Computed values

We ran transition-state theory on r2SCAN+rVV10 (no better than guessing on published processes) on the initial uptake of MoCl5 after the inhibitor bis(dimethylamino)dimethylsilane (100 Pa; a layer with a one-molecule gap in each cell wherever it stays) on bare Mo(110) vs. amorphous Si3N4 (4.3 nm⁻² NH2, 4.3 nm⁻² NH) (at 10 Pa precursor) (remark: this method missed its lab check on sticking probabilities; first steps on ideal surfaces, not a film's selectivity; one patch of a glass that a learned potential made; the slab has a lower form; this approach missed its lab check on selectivity; uptake on Mo(110) is rough; uptake on Si3N4 may be too high) and found that its log10 of the ratio of the uptake rate on Mo(110) to that on Si3N4 at 250 °C is 0.0, its log10 of the ratio of the uptake rate on Mo(110) to that on Si3N4 at 400 °C is 0.1 and its log10 of the ratio of the uptake rate on Mo(110) to that on Si3N4 at 550 °C is 0.5.